* clean (111) surface of copper, C atom (bonded to 2 O and C) of intact adsorbed tBuCOOH, adsorption density 1.14 nm⁻²: r2SCAN+rVV10 minimum C–O bond length 1.23 Å, length of the longest carbon–oxygen bond 1.32 Å, C-C bond distance 1.51 Å, height above the topmost non-hydrogen atom of the adsorbate-free surface 3.0 Å